Simulation summary

compound	space group	case	functional	remark	result
Sc4Pt2AuAg	R-3m, #166	neutral vacant Pt site, 32-atom cell	r²SCAN+SOC	-	density of states within about 0.4 eV of the Fermi level 0.673 states/eV per atom
Mg2Zr4In9Pb	Cm, #8	middle pair	r²SCAN+SOC	-	density of states within about 0.4 eV of the Fermi level 0.460 states/eV per atom
Sr4Al2InPbBi8	Pmm2, #25	-	LDA	-	density of states within about 0.4 eV of the Fermi level 0.470 states/eV per atom
Ta2Mo3	R-3m, #166	neutral vacant Ta site, 35-atom cell	MS-PBEl	-	density of states within about 0.4 eV of the Fermi level 0.634 states/eV per atom
Ni2AuCuSn4	P-3m1	Zn substituting for Sn (next to 3 Cu and 3 Ni), 1 in 16	r²SCAN	-	density of states within about 0.4 eV of the Fermi level 0.435 states/eV per atom
BaLaAu4	I-4m2, #119	Cu incorporated on the Au sublattice (site 1 of 2), 1 in 20	PBEsol	-	density of states within about 0.4 eV of the Fermi level 0.523 states/eV per atom
Y2Co4GaGe3	P-4m2, #115	In incorporated on the Ga sublattice, 1 in 4	optB88-vdW	-	density of states within about 0.4 eV of the Fermi level 0.777 states/eV per atom
Pt5B2	C2/c, #15	-	r²SCAN	-	density of states within about 0.4 eV of the Fermi level 0.348 states/eV per atom
Pt5Cu7	C2/m, #12	-	HSE06	-	density of states within about 0.4 eV of the Fermi level 0.357 states/eV per atom
Sc5ZrAu4	P4/mmm, #123	-	rev-vdW-DF2	-	density of states within about 0.4 eV of the Fermi level 0.967 states/eV per atom
Hf3Zn3N	Fd-3m	Nb substituting for Hf, 1 in 12	r²SCAN+SOC	-	density of states within about 0.4 eV of the Fermi level 0.536 states/eV per atom
IrNiSi	P4/nmm, #129	neutral Si-on-Ni antisite, 24-atom cell	PBEsol	-	density of states within about 0.4 eV of the Fermi level 0.566 states/eV per atom
Au2Ag2In	R3m, #160	-	r²SCAN	-	density of states within about 0.4 eV of the Fermi level 0.306 states/eV per atom
La4CuZn	P4/mmm, #123	Ni incorporated on the Cu sublattice, 1 in 4	r²SCAN	-	density of states within about 0.4 eV of the Fermi level 1.227 states/eV per atom
Ti3Cr2Si3	P63/mcm, #193	-	r²SCAN+rVV10	doubtful: the average over energy may be far from the value at the Fermi level itself, and can even change the other way	density of states within about 0.4 eV of the Fermi level 0.693 states/eV per atom
Zr5SnGe2	Fmmm, #69	Al incorporated on the Ge sublattice, 1 in 8	OFR2	-	density of states within about 0.4 eV of the Fermi level 0.975 states/eV per atom
La12AgAl3	P4/mmm	Ge substituting for Al (site 2 of 2), 1 in 6	r²SCAN	-	density of states within about 0.4 eV of the Fermi level 1.175 states/eV per atom
Y4GeBi2Te	P2/m, #10	neutral vacant Bi site (site 1 of 2), 32-atom cell	r²SCAN	-	density of states within about 0.4 eV of the Fermi level 0.241 states/eV per atom
CrAu3	I4/mmm, #139	neutral Cr self-interstitial, 32-atom cell	N12	doubtful	density of states within about 0.4 eV of the Fermi level 0.444 states/eV per atom; spin polarisation near the Fermi level 1.98 %; net spin moment of the cell 3.772 μB; largest spin moment on one atom 3.565 μB
PdTeI	P42/mmc	-	WC	doubtful	density of states within about 0.4 eV of the Fermi level 0.401 states/eV per atom
Sc5SbTe5	P-1, #2	neutral vacant Sc site (site 3 of 3), 33-atom cell	LDA	-	density of states within about 0.4 eV of the Fermi level 0.336 states/eV per atom
TaNbW6	P4/mmm	neutral Ta vacancy, 32-atom cell	HSE06	-	density of states within about 0.4 eV of the Fermi level 0.433 states/eV per atom
YIrSi	Pnma	Hf substituting for Y, 12.5% Hf	r²SCAN	-	density of states within about 0.4 eV of the Fermi level 0.371 states/eV per atom
Hf3Pt2PdZnIn2	Cm	-	HSE06	-	density of states within about 0.4 eV of the Fermi level 0.249 states/eV per atom
Hf4BN3	Pm-3m, #221	-	HSE12s	-	density of states within about 0.4 eV of the Fermi level 0.232 states/eV per atom
Co3Cu3S8	R-3m, #166	Ni incorporated on the Cu sublattice (6-fold site), 1 in 6	LDA	-	density of states within about 0.4 eV of the Fermi level 0.529 states/eV per atom
Sr2Cu4GeP3	P-4m2	neutral Cu vacancy (site 2 of 3), 40-atom cell	r²SCAN+SOC	-	density of states within about 0.4 eV of the Fermi level 0.320 states/eV per atom
SrHf3As4	P63/mmc, #194	neutral vacant As site (next to 6 Hf), 48-atom cell	r²SCAN	-	density of states within about 0.4 eV of the Fermi level 0.317 states/eV per atom
Y4AsSe3	I4/mmm	-	SOGGA11	-	density of states within about 0.4 eV of the Fermi level 0.419 states/eV per atom
CaCu7O12	Im-3	neutral Cu vacancy (6-fold site), 40-atom cell	HISS	-	density of states within about 0.4 eV of the Fermi level 0.156 states/eV per atom
LaB2C	R-3m	-	TASK	-	density of states within about 0.4 eV of the Fermi level 0.245 states/eV per atom
GeBiTe3	P21/m	Si substituting for Bi, 25% Si	HSE06	-	density of states within about 0.4 eV of the Fermi level 0.391 states/eV per atom